1. cubic Mo2WNb (No. 225): PBEsol formation enthalpy -0.1 eV/atom
2. corundum-type gallium sesquioxide: LDA formation enthalpy -2.1 eV/atom [expt.: Ga2O3 (C2/m): formation enthalpy = -1089 kJ/mol (298.15 K)]